Compound  Symmetry  Case  Functional  Remark  Result
Si0.5Ge0.5(100), with OH on each dimer's Si and H on its Ge, on alternate sides of the row  -  band of the symmetric C-H stretch of CH3 bonded to Si (3 modes per cell) at the reacting site after the step O-H* + SiMe3(NMe2) → O-SiMe3* + HNMe2, 1.2 nm² cell  PBEsol  one random arrangement of the alloy; the product may have lower forms  mean length of the stretching bonds 1.105 Å
amorphous In-Ga-Zn oxide (In:Ga:Zn = 2:1:3)  -  O atom (neighbours Ga at 1.89 Å (which has 4 O), Zn at 1.96 Å (4 O), Zn at 2.07 Å (4 O), In at 2.38 Å (3 O); 3.18 Å from the defect) at an O vacancy (charge 0; the missing O was bonded to 2 In and 2 Zn; nearest metals In at 1.6 Å, Zn at 1.8 Å, In at 2.3 Å, Zn at 2.5 Å and Zn at 3.4 Å)  LAK on r2SCAN geometries  such values missed their lab check; a learned potential made the glass; the sign means little, as η is near 1  quadrupole coupling C_Q of ¹⁷O -1.67 MHz; field-gradient asymmetry η 0.90
bare (111)-oriented rhodium surface  -  ordered monolayer of the alcohol C8H18O (R-OH → RO* + ½ H2, R = octyl)  rev-vdW-DF2  not checked against measurements; a small difference, which magnifies errors  reaction energy per added molecule (on going from 4.02 to 4.60 per nm², negative if favourable) -0.5 eV; reaction energy per added molecule (on going from 4.60 to 5.36 per nm², negative if favourable) -0.2 eV
amorphous In-Ga-Zn oxide (In:Ga:Zn = 1:2:1)  -  O atom (bonded to 1 In, 1 Ga and 1 Zn; 3.91 Å from the defect) at interstitial H (charge -1; as H on metal; nearest metals In at 1.7 Å, Ga at 1.8 Å, Ga at 2.5 Å, Zn at 3.1 Å and Ga at 3.4 Å)  r2SCAN  not checked against measurements; a learned potential made the glass; usually not the lowest form at this charge; includes a lasting rearrangement of the glass; without the cell's charged background, about 0.2 eV higher per unit of positive charge; with the core hole its sign may differ  initial-state O 1s binding-energy shift (relative to its element's mean in the defect-free film) -0.42 eV; initial-state O 1s binding-energy shift (relative to the same atom without the defect) -0.27 eV
clean Si(100)-p(2×2) with buckled dimers  -  Cl atom (in Cl3W; bonded to W) of reacted WCl5 (split into Cl3W (on Si) and 2 × Cl (on Si)), coverage 0.85 × 10¹⁴ cm⁻²  HSE06 ΔSCF on r2SCAN+rVV10 geometries  its lab check passed, but had no case like this; other products may be lower; less sure, as electrons probably drifted into a level that the hole pulls down  core-level Cl 2p3/2 binding energy (from the vacuum level of the adsorbate-free surface, calibrated to one measured line) 203.91 eV
cubic MgZn$_{3}$Se$_{4}$  P$\bar{4}$3m, No. 215  $\mathrm{Sn_{Se}}$, ordered phase of the alloy  r2SCAN  this charge state isn't settled  distance from the Sn atom to its nearest neighbour, Se (charge +4) 2.71 Å; displacement of the Sn atom from the lattice site (charge +4) 1.71 Å; distance from the Sn atom to its nearest neighbour, Se (charge +3) 2.84 Å; displacement of the Sn atom from the lattice site (charge +3) 1.38 Å; distance from the Sn atom to its nearest neighbour, Zn (charge +2) 2.63 Å; displacement of the Sn atom from the lattice site (charge +2) 1.04 Å
a Ge vacancy near the interface of SiO2 on Si0.5Ge0.5(001) strained to Si  -  3.3 Å into the Si0.5Ge0.5 from interface 2, at a site bonded to 2 Ge + 2 Si  HSE06  one site in one model  net spin moment (charge state +1) 1 μB; shortest distance across the vacancy, Ge-Ge (charge state +1) 2.93 Å; largest Hirshfeld spin of one atom, on Si (charge state +1) 0.58 μB
interstitial O in a non-crystalline In-Ga-Zn mixed oxide (In:Ga:Zn = 1:1:2 by moles of metal)  -  averaged across sites  HSE06 (relaxed in HSE06) + transition-state theory with r2SCAN prefactors  a learned potential made the glass; not checked against measurements; it may sooner change its charge at some sites; a lower hop is often missed  log10 of the lowest-barrier hop's rate per second (charge -2, the spare oxide ion moves on, at 100 °C) 1.2; log10 of the lowest-barrier hop's rate per second (charge -2, the spare oxide ion moves on, at 250 °C) 4.7; log10 of the lowest-barrier hop's rate per second (charge -2, the spare oxide ion moves on, at 400 °C) 6.6
InGaZnO$_{4}$ in the amorphous phase  -  O atom (bonded to 2 In and 1 Ga; 2.26 Å from the defect) at an O vacancy holding one H (charge -1; as H on metal; the missing O was bonded to 3 In; nearest metals In at 1.7 Å, In at 1.8 Å, In at 2.2 Å, Zn at 3.1 Å and In at 3.2 Å)  LAK on r2SCAN geometries  such values missed their lab check; a learned potential made the glass; it may ionize in a larger cell; metals trap two of the electrons, and in HSE06 such forms are almost never as stable as charge +1  quadrupole coupling C_Q of ¹⁷O 6.35 MHz
freestanding rutile-type TiO$_{2}$ (P42/mnm) nanosheet with (110) faces and a thickness of 6 cation layers  -  p(2×1), clean surfaces, 1 Ca on Ti sites plus 1 O vacancy per 38 Å², dopants one cation layer below the surface  r2SCAN+rVV10  this method missed its lab check; includes a move of the O vacancy to the surface  segregation energy from the film's middle (negative if favorable) 0.093 eV per Ca
wurtzite ZnO with 16.7% Co on the cation sublattice  -  cell relaxed to zero stress, single Zn$_{40}$Co$_{8}$O$_{48}$ SQS, all units switched together via the layered hexagonal phase  HSE06 on r2SCAN+rVV10 geometries  a structure has almost no gap, so the k-mesh may be too coarse; an electronic state is unsure  calculated band gap (at the transition state) 2.07 eV
diamond (carbon)  -  $\mathrm{Al_{C}}$-$\mathrm{V_{C}}$, charge 0, spin 1/2, about Cs symmetry, nucleus: Al with 6 C at 1.98 to 2.06 Å, part of the defect, 2.06 Å from the atom with the most spin  DD-PBE0 on HSE06 geometries  the isotropic part lacks core polarization  isotropic ²⁷Al hyperfine coupling a -71.5 MHz; axial ²⁷Al hyperfine coupling b (A∥ = a + 2b) 1.50 MHz
Ru(CO)5 adsorbed on Al-terminated RuAl(100) precovered with 5.0 C2H5 per nm²  -  1.61 nm² cell  optB88-vdW//rev-vdW-DF2  the same calculation in rev-vdW-DF2 missed its lab check on clean surfaces  adsorption energy (negative if bound) -0.75 eV; change in adsorption energy from the clean surface (positive if weaker) 1.40 eV
α-cristobalite SiO2(101) with 4.9 single silanols per nm²  -  loss peak (mostly the O-H stretch of hydrogen-bonded OH bonded to Si) in the infrared difference spectrum (after less before, reacting groups only, field normal to the surface, 20 cm-1 line width) of the step O-MoOCl3* + NH3 → O-MoOCl2(NH2)* + HCl (earlier: MoOCl4 binds at O-H and loses Cl as HCl), 1.6 nm² cell  r2SCAN+rVV10  not checked against measurements; the product may have lower forms  infrared intensity lost (per cell, as that of one line of the same height) 45 km/mol
bare (110)-oriented molybdenum surface  -  surface Mo atom (bonded to 10 Mo, and to N of the adsorbate; 0.1 Å above the adsorbate-free surface's top heavy atom) beside intact adsorbed SiH3(NEt2), coverage 0.89 × 10¹⁴ cm⁻²  RPBE ΔSCF on r2SCAN+rVV10 geometries  its lab check passed, but had no case like this; at best metastable, as a reacted form is lower  core-level Mo 3d5/2 binding energy (from the Fermi level, calibrated to one measured line) 227.81 eV; core-level Mo 3d5/2 binding-energy shift (relative to the substrate's own line) -0.08 eV
α-aluminum(III) oxide  -  $\mathrm{Re_{Al}}$, charge +1, spin 3/2, about C3 symmetry, nucleus: O with 3 Al at 1.88 to 2.07 Å and 1 Re at 2.02 Å, 2.02 Å from the atom with the most spin, mean of 3 alike  r2SCAN on HSE06 geometries  -  quadrupole coupling eQVzz/h of ¹⁷O 2.73 MHz; net spin on the atom (in its Voronoi cell) 0.086 electrons